r2SCAN+U gives Ca4CoO6 (R-3c) a density of states effective mass for electrons of 6.3 m₀, an electron effective density of states (Nc) at 300 K of 3.9e+20 cm⁻³, an energy offset of the next same-spin conduction band of 0.04 eV, a hole mass of 6.6 m₀, a valence-band density-of-states effective mass of 7.0 m₀ and a 300 K effective density of valence-band states N$_{V}$ of 4.6e+20 cm⁻³. r2SCAN gives TiSnO$_{4}$ (#119) a density of states effective mass for electrons of 3.3 m₀, an electron effective density of states (Nc) at 300 K of 1.5e+20 cm⁻³, a CB1–CB2 separation of 1.01 eV, a hole mass of 4.9 m₀, a valence-band density-of-states effective mass of 9.1 m₀ and a 300 K effective density of valence-band states N$_{V}$ of 6.9e+20 cm⁻³. r2SCAN+rVV10 gives C13H11CuN3O2S (P-1) a density of states effective mass for electrons of 12 m₀, an electron effective density of states (Nc) at 300 K of 1e+21 cm⁻³, an energy offset of the next same-spin conduction band of 0.18 eV, an energy separation to the opposite-spin conduction band minimum of 0.58 eV, a hole mass of 41 m₀ and a valence-band density-of-states effective mass of 12 m₀. r2SCAN+rVV10 predicts that KBiMgS$_{3}$ (#11) has a density of states effective mass for electrons of 1.5 m₀, an electron effective density of states (Nc) at 300 K of 4.7e+19 cm⁻³, a CB1–CB2 separation of 0.55 eV, a hole mass of 1.9 m₀, a valence-band density-of-states effective mass of 6.5 m₀ and a 300 K effective density of valence-band states N$_{V}$ of 4.1e+20 cm⁻³.